First-principles data

Ca3C3Br2 in Cmcm by r2SCAN+rVV10 => density 3.34 g cm⁻³, decomposition energy ΔEd (compound minus competing phases) -21 meV atom⁻¹, energy of cohesion 5.16 eV per atom
(01-12)-oriented Rh3Fe4 surface in R-3m by r2SCAN meta-GGA => surface energy σ 2.24 J/m²
(10-14)-oriented alpha-lithium aluminate surface in R-3m by HSE06, as a correction to r2SCAN+rVV10 => HSE06 ionization potential 7.03 eV, E_vac − E_CBM (HSE06, most stable face) -1.47 eV
(001)-oriented Ti2Ba3O6 surface in I4/mmm by r2SCAN meta-GGA => surface energy σ 0.35 J/m²
ZnBF5 in C2/c by r2SCAN+rVV10 => formation energy -2.87 eV per atom
BaV2O6 in C222 by G0W0 with spin-orbit coupling => computed band gap Eg 5.09 eV
Cd2OS in Pna21 by G0W0 from r2SCAN => one-shot GW band gap 1.71 eV
(101)-oriented Ga5Cu3Y2 surface in Ibam by r2SCAN meta-GGA => surface energy σ 1.23 J/m²
defect chalcopyrite Al2HgSe4 by the study of doping limits (r2SCAN+rVV10, against HSE06's band edges) => n-type pinning energy below the CBM 0.20 eV, p-type doping limit above the VBM 0.75 eV
gamma-dicalcium silicate in Pnma, Ga in an interstitial position by r2SCAN meta-GGA => change in total magnetization of the cell upon insertion of one Ga atom 0.00 Bohr magnetons
Sc3BiS6 in Pnma by r2SCAN meta-GGA => modulus of rigidity (G) 32 GPa, elastic modulus 82 GPa
Si2Se in P2/c by r2SCAN+rVV10 => mean atomic volume 22.2 Å³ per atom